According to revPBE+D3(BJ), the (010) surface of LiAsSe2 (space group Cc) (10.8 Å film) (remark: doubtful: it includes the strain energy of another functional's geometry) has a surface energy of 0.49 J/m2. According to LDA, the (11$\bar{2}$0) surface of SnGe$_2$S$_3$ (space group No. 156) (d$_{slab}$ = 5.8 Å) (remark: doubtful: it includes the strain energy of another functional's geometry) has a surface energy of 0.52 J/m2.